Computed values

r2SCAN meta-GGA gives a Si atom occupying a Ga lattice site next to a Mn atom occupying a Ga lattice site in wurtzite gallium nitride (charge state +1, Cs symmetry) an average distance between the defect Si atom and 4 neighboring N atoms of 1.775 Å and a total spin magnetic moment of 4 μ_B.